Within B2GP-PLYP-D3(BJ)//ωB97X-D3(BJ), the gas-phase dissociative ionization e⁻ + HfCp2(OMe)2 → HfCp(OMe)2 + Cp⁺ + 2 e⁻ (remark: not checked against measurements) is found to have a minimum energy thermochemically required for the reaction at 0 K of 12.00 eV. Within r2SCAN, an O atom (neighbours In at 2.13 Å (which has 6 O), In at 2.15 Å (6 O), In at 2.16 Å (6 O), Zn at 2.28 Å (3 O); 3.62 Å from the defect) at an O vacancy (charge 0; the missing O was bonded to 1 In and 3 Zn; nearest metals Zn at 1.7 Å, Zn at 1.9 Å, In at 2.2 Å, Zn at 2.4 Å and Zn at 3.1 Å) in amorphous In-Zn oxide (In:Zn = 1:3) (remark: such values missed their lab check; a learned potential made the glass; it may ionize in a larger cell) is found to have a ¹⁷O C_Q of 3.47 MHz and an EFG asymmetry parameter η of 0.39. the gas-phase reaction Te(SiH3)2 → Te(SiH3) + SiH3 was studied in a collision-limit estimate on r²SCAN-D4//PBE0-D3(BJ) (remark: not checked against measurements; spin-orbit coupling is treated only roughly), where its common logarithm of an upper bound on the high-pressure-limit rate constant in s⁻¹ at 200 °C equals -9.7, its common logarithm of an upper bound on the high-pressure-limit rate constant in s⁻¹ at 300 °C equals -4.9 and its common logarithm of an upper bound on the high-pressure-limit rate constant in s⁻¹ at 400 °C equals -1.5. the gas-phase dissociative electron attachment e⁻ + AlOI → AlO + I⁻ was studied in r²SCAN-D4//ωB97X-D3(BJ) (remark: not checked against measurements), where its minimum energy thermochemically required for the reaction at 0 K equals -0.06 eV. Mn_Si in 4H-CSi (lowest-energy configuration for each charge state) was studied in HSE06 (remark: not checked against measurements), where its defect relaxation volume in charge state +1 at EF = E_VBM equals 1.3 Å^3, its relaxation volume at charge +1, Fermi level at the bottom of the conduction band equals 1.7 Å^3, its change in formation energy per unit tensile biaxial strain in the (001) plane for charge state +1 with the Fermi level at the valence band maximum equals -70 meV/% and its linear coefficient of E_f(ε) for uniaxial stress in the [100] direction, ε > 0 in tension, charge state +1, εF at the VBM equals -28 meV/%. H2O adsorbed on a full inhibitor layer of benzaldehyde (bound by benzaldehyde → C7H5O* + ½ H2; 2.5 per nm²) on clean Ru(0001) surface (at a gas pressure of 10 Pa, in a 1.57 nm² simulation cell) was studied in transition-state theory on r²SCAN+rVV10 (remark: this method missed its lab check on layers' densities and losses; includes a rearrangement of the surface), where its log10 of the equilibrium fractional coverage by the intact molecule at 250 °C, ignoring reactions equals -6.3. the surface reaction cyclo[C(CH2CH3)(SiI3)CHCHCHCH](ads) → cyclo[C(CH2CH3)(SiI2)CHCHCHCH](ads) + I(ads) on IrSi(011) (Si termination, b < a < c setting) was studied in harmonic transition-state theory on optB88-vdW//rev-vdW-DF2 (remark: the same calculation in rev-vdW-DF2 missed its lab check on barriers), where its log10(k1/s⁻¹), forward step, T = 200 °C equals 3.3, its log10(k1/s⁻¹), forward step, T = 300 °C equals 5.2, its log10(k1/s⁻¹), forward step, T = 400 °C equals 6.5, its common logarithm of the rate constant of the back reaction in s⁻¹ per site, at 300 °C and unit coverages equals -13.6 and its common logarithm of the reaction probability per molecule striking the surface from the gas at 300 °C equals -0.1. FeB-type PtY (relaxed using the r2SCAN functional, b the shortest axis and a the longest) was studied in HSE06, where its ⟨vF⟩ equals 5.64 ×10⁵ m/s. the reaction Ti(NH2)F4* + H* → Ti(NH2)F3* + HF* on the N/Ti-terminated TiN(100) surface was studied in r²SCAN+rVV10//rev-vdW-DF2 (remark: the same calculation in rev-vdW-DF2 missed its lab check; a reactant or product has no intact minimum), where its Ea relative to separately adsorbed reactants equals 1.96 eV. Within ωB97M-V//ωB97X-D3(BJ), gaseous FeCpMe(CO) (name: carbonyl(cyclopentadienyl)(methyl)iron) is found to have a multiplicity of the most stable spin state of 3. N2 adsorbed on bare amorphous InGaZnO4 (coverage 0.86 per nm², intact) was studied in ωB97M-V//r²SCAN+rVV10 (remark: not checked against measurements; one small patch, and a learned potential made the glass), where its E_slab+ads − E_slab − E_ads,free equals -0.35 eV. Within r²SCAN+rVV10, a surface Mo atom (bonded to 2 O and 10 Mo, and to O of the adsorbate; 1.1 Å below the adsorbate-free surface's top heavy atom) beside intact adsorbed BuOH on Mo(110) surface with a 1/2 ML (2×1) oxygen overlayer in threefold sites (coverage 0.89 × 10¹⁴ cm⁻²) is found to have a shortest Mo–O bond length of 2.04 Å, a longest Mo–O bond length of 2.08 Å, a minimum Mo–Mo bond length of 2.59 Å, an upper end of the Mo–Mo bond-length range of 3.17 Å and a Mo(surface)-O(adsorbate) bond distance of 2.47 Å. Within r²SCAN+rVV10, a free-standing brookite TiO2(100) slab with 6 cation layers (indexing cell: 9.2 × 5.4 × 5.1 Å, in-plane lattice: relaxed, reference area: as cut, surfaces: bare) (remark: the same calculation in HSE06 missed its lab check; the k-mesh can miss a band edge) is found to have an ionisation energy I from bulk Ev (mean of top and bottom faces) of 8.09 eV. An O atom (bonded to 4 In; to 3 In without the defect; 3.73 Å from the defect) at an O vacancy holding one H (charge -1; as H on metal; the missing O was bonded to 3 In and 1 Zn; nearest metals In at 1.9 Å, Zn at 2.3 Å, In at 2.3 Å, In at 2.5 Å and In at 3.7 Å) in a-InGaZnO (In:Ga:Zn = 5:1:3) was studied in r2SCAN (remark: not checked against measurements; a learned potential made the glass; it may ionize in a larger cell; metals trap two of the electrons, and in HSE06 such forms are almost never as stable as charge +1; without the cell's charged background, about 0.2 eV higher per unit of positive charge; with the core hole its sign may differ), where its O 1s XPS binding energy shift (initial-state approximation) referenced to the mean of all O sites in the defect-free film equals -0.39 eV and its initial-state ΔBE(O 1s) vs. the same atom without the defect equals 0.46 eV. Within PBE0-D3(BJ)//ωB97X-D3(BJ), the gas-phase dissociative ionization e⁻ + Zn(SiMe3)2 → Zn(SiMe3) + SiMe3⁺ + 2 e⁻ (remark: not checked against measurements) is found to have a minimum energy thermochemically required for the reaction at 0 K of 8.81 eV. the gas-phase H-loss channel [SnH2(PH3)]⁺ → [SnH(PH3)]⁺ + H was studied in ωB97M-V//ωB97X-D3(BJ) (remark: not checked against measurements), where its 0 K dissociation energy equals 1.60 eV. Within rev-vdW-DF2, the reaction NiO(CH2CHCH2)* → Ni(CH2CHCH2)* + O* on Ni(111) (remark: this method missed its lab check; the saddle has no imaginary mode on a rigid slab) is found to have an activation energy from the adsorbed reactant of 0.40 eV. The reaction O-H* + SiMe3Cl → O-SiMe3* + HCl (first ligand exchange) on hydroxylated monoclinic HfO2(-111) with 2.3×10¹⁴ cm⁻² terminal and 2.3×10¹⁴ cm⁻² bridging OH groups (surface cell area 1.31 nm²) was studied in transition-state theory on r²SCAN+rVV10 (remark: this method missed its lab check on barriers; a lower path may exist; the saddle may be that of another motion), where its log10 k (s⁻¹) for barrier crossing starting from an intermediate, 100 °C equals -0.9, its log10 k (s⁻¹) for barrier crossing starting from an intermediate, 200 °C equals 2.0, its log10 k (s⁻¹) for barrier crossing starting from an intermediate, 300 °C equals 3.9 and its log10 k (s⁻¹) for barrier crossing starting from an intermediate, 400 °C equals 5.3. The reaction O-H* + Hf(NMe2)4 → O-Hf(NMe2)3* + HNMe2 (Hf(NMe2)4 = tetrakis(dimethylamido)hafnium) at a full inhibitor layer of butanal (bound by butanal + H* → C4H9O*; 3.0 per nm²) on hydroxylated monoclinic ZrO2(-111) with 4.5 bridging OH nm⁻² (1.33 nm² surface unit cell) was studied in r²SCAN+rVV10 (remark: not checked against measurements), where its ΔE, separated reactants → adsorbed products equals -1.15 eV. Within r2SCAN, Gd-doped wurtzite GaN with Gd on 16.7% of cation sites ((0001) growth plane, -2% biaxial strain, disorder represented by a single quasi-random Ga40Gd8N48 supercell) (remark: not checked against measurements) is found to have a κ⊥ (static, perpendicular to c, fixed strain) of 10.55 and an ε33^S (static) of 12.20. Si–O bond cleavage in Si(OSiH3)F2-OSiH3 (a cluster model of SiO2) by H3PO4 together with H3O⁺ in aqueous solution (3 more waters included explicitly, 1 mol dm⁻³ etchant with its components already associated, proceeds associatively) was studied in ωB97M-V/C-PCM//B3LYP-D4 (remark: this method missed its lab check; in ωB97M-V/SMD it lies below a neighboring minimum, so is no barrier from that side), where its Gibbs free energy of the first transition state (Si-O bond formation) relative to the separated reactants at 25 °C equals 80.7 kJ/mol and its TS2 free energy referenced to the free reactants (H-transfer step, T = 25 °C) equals 55.0 kJ/mol. Within r2SCAN, a near-interfacial V_Si center in a Si3N4-on-Si(001) stack (interface 2, 5.5 Å deep in Si, site with Si coordination number 4, μe at the VBM of Si, Si as the atomic reservoir) (remark: one site in one model; not checked against measurements) is found to have an E_form(q = 0) of 2.55 eV, an E_form(q = -1) of 3.33 eV and an E_form(q = -2) of 4.38 eV. the (112) twin boundary in C54 TiSi2 (with a the shortest axis and c the longest) was studied in r2SCAN, where its d_min(Si-Si) equals 2.33 Å, its shortest Si–Ti interatomic distance equals 2.49 Å and its d_min(Ti-Ti) equals 2.97 Å. Within optB88-vdW//rev-vdW-DF2, Al(N(CH3)3)* → Al* + N(CH3)3* on Al/Rh-terminated RhAl(110) (remark: this method puts whole depositions too far uphill) is found to have a reaction energy at infinite separation of the adsorbed species of 0.38 eV.